Calculated properties

A sheet of Hf2NbTe6 was studied in DFT-LDA, where its DOS near EF (about ±0.4 eV) equals 0.511 states/eV per atom.
Within r2SCAN meta-GGA, Pb at the In position (next to 12 Cu, 3 In and 1 Mg) in MgCu8In3 (P3m1, no. 156) (1 out of 9) is found to have a DOS near EF (about ±0.4 eV) of 0.235 states/eV per atom.
Ti4NbN5 (Fmmm, no. 69) was studied in mBEEF, where its DOS near EF (about ±0.4 eV) equals 0.434 states/eV per atom.
Pd3Pb2Se2 (R-3m) was studied in r2SCAN+SOC, where its DOS near EF (about ±0.4 eV) equals 0.366 states/eV per atom.
Ca8As5Se (I-4, no. 82) was studied in HSE06 hybrid DFT, where its DOS near EF (about ±0.4 eV) equals 0.422 states/eV per atom.
Within r2SCAN-L, LaIrAl (P-62m, no. 189) is found to have a DOS near EF (about ±0.4 eV) of 0.695 states/eV per atom.
Within DFT-LDA, P substituting for C in Ti6GaC (R-3) (1 in 4) is found to have a DOS near EF (about ±0.4 eV) of 1.126 states/eV per atom.
Zr at the Ti position (14-fold site) in Ti3Mo2Ni (P4/mmm, no. 123) (16.7% Zr substitution) was studied in HISS, where its DOS near EF (about ±0.4 eV) equals 0.796 states/eV per atom.
Within r2SCAN meta-GGA, Dy2IrRu3Si4 (C222, no. 21) is found to have a DOS near EF (about ±0.4 eV) of 0.738 states/eV per atom, a spin polarization around the Fermi energy of -44.14 % and a highest spin magnetic moment among all atomic sites of 4.663 μ_B.
RhPt2 (I4/mmm) was studied in TM, where its DOS near EF (about ±0.4 eV) equals 1.600 states/eV per atom.
Within r2SCAN+SOC, MgTa3B8 (P6/mmm, no. 191) is found to have a DOS near EF (about ±0.4 eV) of 0.227 states/eV per atom.
Within r2SCAN meta-GGA, V substituting for Ti (site 2 of 2) in γ-Ti3O5 (C2/c) (1 in 12) is found to have a DOS near EF (about ±0.4 eV) of 0.430 states/eV per atom, a spin polarization around the Fermi energy of 41.68 %, a total spin moment per cell of 0.997 μ_B and a highest spin magnetic moment among all atomic sites of 1.950 μ_B.
Within HSE06 hybrid DFT, Ir at the Pt position in Cr3Si-type Mo3Pt (25% Ir substitution) (remark: doubtful) is found to have a DOS near EF (about ±0.4 eV) of 0.864 states/eV per atom.
TaNb4VC3 (P3m1, no. 156) was studied in TM, where its DOS near EF (about ±0.4 eV) equals 0.478 states/eV per atom.
Within BLYP, InAlPSb (P3m1) is found to have a DOS near EF (about ±0.4 eV) of 0.109 states/eV per atom.
Sn4S5Te3 (P3m1, no. 156) was studied in HSE06+D3(BJ), where its DOS near EF (about ±0.4 eV) equals 0.190 states/eV per atom.
Within HSE06 hybrid DFT, Ni at the Zn position in SrCa2Zn2 (I4/mmm, no. 139) (10% Ni substitution) is found to have a DOS near EF (about ±0.4 eV) of 0.713 states/eV per atom.
Within r2SCAN meta-GGA, Mn3TeO8 (P2) is found to have a DOS near EF (about ±0.4 eV) of 0.197 states/eV per atom, a spin polarization around the Fermi energy of 99.38 % and a highest spin magnetic moment among all atomic sites of 3.424 μ_B.
Within r2SCAN meta-GGA, Pb at the Nb position in D022 NbPd3 (1 out of 9) is found to have a DOS near EF (about ±0.4 eV) of 0.464 states/eV per atom.
TaTi2Nb12 (I4/m, no. 87) was studied in HSE03, where its DOS near EF (about ±0.4 eV) equals 1.248 states/eV per atom and its enthalpy of mixing ΔH_mix from the I4/m end members TiNb4 and TaNb4 equals 0.479 meV atom⁻¹.
W9NiSi6 (C2) was studied in r2SCAN meta-GGA, where its DOS near EF (about ±0.4 eV) equals 0.451 states/eV per atom.
Within r2SCAN+SOC, Zn substituting for Al (next to 4 Rh and 4 Ru) in Ru3RhAl4 (P4/mmm) (1 in 16) is found to have a DOS near EF (about ±0.4 eV) of 0.580 states/eV per atom.
Within DFT (PBEsol), In substituting for Hg in Na3HgF6 (R3) (1 in 4) (remark: doubtful: the average over energy may be far from the value at the Fermi level itself, and can even change the other way) is found to have a DOS near EF (about ±0.4 eV) of 0.415 states/eV per atom.
Li at the Cu position in Rh3CuAl4 (Pmmm, no. 47) (1 out of 4) was studied in HSE06 hybrid DFT, where its DOS near EF (about ±0.4 eV) equals 0.282 states/eV per atom.